MgNiSi2O6 in C2/c
functional: DFT-HSE06
calculated Eg^dir: 6.08 eV

A15 PdV3, (100) surface
functional: DFT-r2SCAN
surface energy per unit area: 2.54 J/m²